HSE06 hybrid DFT gives Au at the Hf position (AuHf) in monoclinic hafnium oxide (overall spin moment 0 μB when the defect charge is +1, 1 μB when it is 0, metastable arrangement when it is 0) (remark: one charge is never the lowest (negative U); from an extrapolated curve; such barriers missed their lab check, and real ones can be far lower) a classical electron capture barrier at charge +1 from the configuration coordinate diagram of 1.73 eV. HSE06 hybrid DFT predicts that a Rh interstitial (Rhᵢ) in β-silicon nitride (total magnetization (μB): 1 for q = -2, 0 for q = -3) (remark: one charge is never the lowest (negative U); the same atoms are lower as another defect; such barriers missed their lab check, and real ones can be far lower) has a classical electron capture barrier at charge -2 from the configuration coordinate diagram of 0.01 eV and an Eb (Marcus), electron capture, q = -2 of 0.03 eV.